Calculated properties

monoclinic VO2 (space group P21/c, no. 14)
functional: PBEsol+U
remark: has imaginary modes
clamped-ion dielectric permittivity ε(∞): 11.1
n: 3.32
double refraction: 0.235
sub-bandgap reflectance: 0.289
electronic dipole polarizability: 5.41 Å³ per formula unit
highest polar longitudinal optical phonon frequency: 769 cm^-1
observed: electronic permittivity 9.7, refractive index 2.51 (at 630 nm)

rhombohedral KAsF6 (space group R-3, no. 148), electron carriers
functional: HSE06 with spin–orbit coupling
thermoelectric power at 900 K and a carrier density of 1e+18 cm⁻³: -613 uV/K
thermoelectric power at 900 K and a carrier density of 1e+19 cm⁻³: -416 uV/K
thermoelectric power at 900 K and a carrier density of 1e+20 cm⁻³: -224 uV/K
thermoelectric power at 900 K and a carrier density of 1e+21 cm⁻³: -74 uV/K

L12 ZrRh3
functional: r²SCAN
superconducting pairing gap: 0.096 meV
London length λ_L: 38 nm
superconducting coherence length: 780 nm
Sommerfeld constant γ including the electron-phonon factor (1 + λ): 11 mJ/(K² mol of formula units)
total density of states at E_F (spin up + spin down): 0.83 per eV per atom
plasma frequency: 6.2 eV

hexagonal Sr2NiCuSb2 (space group P-6m2, no. 187)
functional: PBEsol with spin–orbit coupling
phonon energy ħω below which 50% of the resistivity ρ(77 K) arises: 12 meV